Simulation summary

Formula  Space group  System  Functional  Remark  Result
tetragonal WSi2 (tungsten silicide)  I4/mmm, tetragonal  C at an interstitial site, a further low-energy site, C surrounded by 2 W and 4 Si, offset 1.61 Å from the closest undisplaced W position  r2SCAN+rVV10 on rescaled r2SCAN geometries  not checked against measurements  relative energy E_rel with respect to the site most favoured by r2SCAN (C with 3 Si and 2 W neighbours, no zero-point correction) 0.03 eV
RhSi  Pnma  interstitial Cl, another low site, Cl takes a site of Si and pushes that atom out, Cl next to 6 Rh and 1 Si, host Si displaced off the lattice sites, 0.48 Å from the nearest ideal Si site  r2SCAN+rVV10 on rescaled r2SCAN geometries  not checked against measurements  energy relative to the most stable r2SCAN site (Cl with 4 Rh and 3 Si neighbors, host Si displaced off the lattice sites) excluding zero-point energy 0.05 eV
TiSi2  Cmcm  interstitial P, another low site, P takes a site of Si and pushes that atom out, P next to 3 Si and 4 Ti, host Si displaced off the lattice sites, 0.35 Å from the nearest ideal Si site  PBEsol on rescaled r2SCAN geometries  not checked against measurements; the lowest interstitial has a host atom off its site, which may take a high barrier to reach  energy relative to r2SCAN's most stable site (P next to 2 Si and 6 Ti, host Si displaced off the lattice sites), without zero-point energy 0.11 eV
cubic CoSi (cobalt silicide)  P2_13, cubic  He at an interstitial site, a further low-energy site, He surrounded by 3 Si and 4 Co, offset 1.66 Å from the closest undisplaced Si position  r2SCAN+rVV10 on rescaled r2SCAN geometries  not checked against measurements  relative energy E_rel with respect to the site most favoured by r2SCAN (He with 2 Co and 1 Si neighbours, no zero-point correction) 0.01 eV
trigonal Ni-Al compound Ni2Al3  P-3m1, trigonal  I at an interstitial site, competing low-energy geometry, I_Al plus the kicked-out Al in an off-lattice position, I coordination: 5 Ni + 6 Al, d(I–nearest ideal Al site) = 0.28 Å  r2SCAN+rVV10 on rescaled r2SCAN geometries  not checked against measurements; the lowest interstitial has a host atom off its site, which may take a high barrier to reach  energy relative to the most stable r2SCAN site (I with 6 Ni and 6 Al neighbors, host Al displaced off the lattice sites) excluding zero-point energy 0.21 eV
cubic Mo3Si (molybdenum silicide)  Pm-3n, cubic  P at an interstitial site, a further low-energy defect structure, host Mo shifted out of lattice positions, 5 Mo and 2 Si around the P atom, which lies 1.22 Å from the closest ideal Mo site  RPBE on rescaled r2SCAN geometries  not checked against measurements  energy relative to r2SCAN's most stable site (P next to 1 Si and 3 Mo, host Si displaced off the lattice sites), without zero-point energy 0.08 eV
tetragonal Ti2N (titanium nitride)  P4_2/mnm, tetragonal  B at an interstitial site, other low-energy geometry: B_N with the ejected host N off-lattice, B–Ti coordination number 6, B offset 0.04 Å from the nearest ideal N site  r2SCAN  not checked against measurements  relative energy E_rel with respect to the site most favoured by r2SCAN (B with 6 Ti and 2 N neighbours, no zero-point correction) 0.04 eV
orthorhombic NiSi (nickel silicide)  Pnma, orthorhombic  O at an interstitial site, a further low-energy site, O surrounded by 2 Si and 1 Ni, offset 1.32 Å from the closest undisplaced Si position  r2SCAN+rVV10 on rescaled r2SCAN geometries  not checked against measurements  relative energy E_rel with respect to the site most favoured by r2SCAN (O with 1 Si and 3 Ni neighbours, no zero-point correction) 0.16 eV
MoN  Pnma  interstitial S, another low site, S takes a site of N and pushes that atom out, S next to 6 Mo and 6 N, host N displaced off the lattice sites, 0.06 Å from the nearest ideal N site  RPBE on rescaled r2SCAN geometries  not checked against measurements; the small cell strains the interstitial, raising its energy  energy relative to the most stable r2SCAN site (S with 6 Mo and 7 N neighbors, host N displaced off the lattice sites) excluding zero-point energy 0.21 eV
tetragonal TiAlN2 (titanium aluminum nitride)  I4_1/amd, tetragonal  P at an interstitial site, another low-energy site, P kicks out an N and takes its site, P next to 3 Al, 3 Ti and 2 N, host N displaced off lattice sites, 0.08 Å from the nearest ideal N site  PBEsol on rescaled r2SCAN geometries  not checked against measurements; the small cell strains the interstitial, raising its energy  energy above the r2SCAN-preferred site, which has P next to 3 Al, 3 Ti and 2 N with host N pushed off the lattice sites, without zero-point energy 0.10 eV